First-principles data

Calculations on CrTb₆Te₂ in No. 189 with r²SCAN yield an average volume per atom of 27.9 Å³ per atom.
Calculations on Co₄CuLiSi₂ in No. 123 with r²SCAN yield an average volume per atom of 10.2 Å³ per atom.
Calculations on MgO₆Sn₂V in No. 2 with r²SCAN+U yield a D_calc of 5.37 g/cm3 and a decomposition energy (negative if stable) of 67 meV/atom.
Calculations on O₅Sn₃ in No. 14 with r²SCAN+rVV10 yield a ΔHf of -1.82 eV/atom.
With r²SCAN, we obtain for the chalcopyrite AlCuS₂(101) surface a specific surface energy of 0.63 J m⁻².
With r²SCAN, at 300 K with vibrations, we obtain for K₂Se₃Sn₂ in No. 198 an equilibrium volume at 300 K (r2SCAN + phonons) of 32.68 Å³ per atom.
With r²SCAN, we obtain for Cu₂PdSi in No. 15 (ISPIN = 1) a ΔHf of -0.26 eV/atom.
With r²SCAN, we obtain for H₈HfSc₃ in No. 65 a shear modulus of 74 GPa and a modulus of elasticity of 182 GPa.
Calculations on AgGaSn7 in P-43m (start: HSE06) with G₀W₀@HSE06 with spin-orbit coupling yield a class margin from G₀W₀ quasiparticle energies of 0.63 eV, an E_inv (G0W0, negative for inverted bands) of -1.15 eV and a lasting inversion energy from one-shot GW of -0.63 eV.
Calculations on La2AgIn in Fm-3m with r²SCAN (remark: the magnetic order is undecided) yield a max. atomic moment of 0.08 μB, a μ_0M_s of 0.03 T, an abs(P(EF)) of 44 % and a ferromagnetic stabilization energy relative to the lowest competing magnetic order of 2 meV per magnetic atom.
With derived from r²SCAN and from AFQMC on cohesion (with the RPA's size correction), we obtain for CMgN₂ in No. 166 a volumetric cohesive energy E_coh/V from auxiliary-field QMC of 0.497 eV/Å³.
With r²SCAN+rVV10, we obtain for LiNaS in No. 62 a shear modulus of 29 GPa and a modulus of elasticity of 71 GPa.